Calculated properties

formula; case; method; remark; removal energy (at the easiest site found, with any ligands taken from the surface) [eV]
initially bare a-HfO2 with 7.5 HCl adsorbed per nm²; removal of one surface atom as H2O(g), in-plane supercell area: 1.20 nm2; rev-vdW-DF2//r2SCAN+rVV10; "not checked against measurements; a rebuilt layer, which a real surface needn't reach; an upper bound; one patch of a glass that a learned potential made"; 0.48
Cl-covered Cu(110) at a coverage of 1.4 Cl atoms/nm², starting from the clean surface; removal of one surface atom as CuCl(g), in-plane supercell area: 0.72 nm2; rev-vdW-DF2//r2SCAN+rVV10; "not checked against measurements; an upper bound"; 3.73
β-Si3N4(0001) with 6.0 F and 6.0 NH per nm², after replacing 0.7 N per nm² by 3 F each; removal of one surface atom as SiF4(g), 1.50 nm² cell; rev-vdW-DF2//r2SCAN+rVV10; "not checked against measurements; a rebuilt layer, which a real surface needn't reach; an upper bound"; 3.81
surface obtained by adsorbing 2.6 HCl per nm² on the bare (101) face of anatase TiO2; removal of one surface atom as H2O(g), in-plane supercell area: 1.16 nm2; r2SCAN+rVV10; "not checked against measurements; an upper bound"; 1.40
initially bare Si0.5Ge0.5(100), with buckled dimers (p(2×2)), after adsorbing 3.3 HCl per nm²; removal of one surface atom as SiCl(g), in-plane supercell area: 1.23 nm2; RPBE//r2SCAN+rVV10; "not checked against measurements; an upper bound; one random arrangement of the alloy"; 4.53
initially unpassivated NiAl(110) with sulfur adsorbed to an areal density of 4.3 atoms/nm²; removal of one surface atom as Ni(g), in-plane supercell area: 0.92 nm2; r2SCAN+rVV10; "not checked against measurements; an upper bound"; 5.70
rearranged form of amorphous Al2O3 with OH, after adsorbing 7.2 HCl per nm²; removal of one surface atom as H2O(g), 1.11 nm² cell; rev-vdW-DF2//r2SCAN+rVV10; "not checked against measurements; a rebuilt layer, which a real surface needn't reach; an upper bound; one patch of a glass that a learned potential made"; 1.06
F-covered W(110) at a coverage of 7.1 F atoms/nm², starting from the clean surface; removal of one surface atom as WF6(g), in-plane supercell area: 0.85 nm2; rev-vdW-DF2//r2SCAN+rVV10; "not checked against measurements; an upper bound"; 6.59